Calculated properties

| Formula | System | Theory | Remark | Result |
|---|---|---|---|---|
| CH2N_ads → HCN_ads + H_ads on aluminum-terminated RuAl(100) | - | harmonic transition-state theory on r2SCAN+rVV10//rev-vdW-DF2 | the same calculation in rev-vdW-DF2 missed its lab check on barriers | log10 kf(200 °C) in s⁻¹ -4.4; log10 kf(300 °C) in s⁻¹ -1.4; log10 kf(400 °C) in s⁻¹ 0.7; base-10 logarithm of the per-site reverse rate constant in s⁻¹ at 300 °C and unit coverages 1.2 |
| β-Si3N4(0001) (NH2: 6.0 nm⁻², NH: 6.0 nm⁻²) | etch step (*N)2(*NH)SiH + H2O(g) → (*N)2SiH(OH)···*NH2 (H2O adding across the Si-N back bond (to *NH)), simulation box with 1.50 nm² in-plane area | HSE06-D3(BJ)//r2SCAN+rVV10 with a CCSD(T) cluster correction | not checked against measurements | binding energy of the reactant to the surface (negative if bound) -0.41 eV; reaction energy ΔEr (product relative to isolated reactants) 0.53 eV |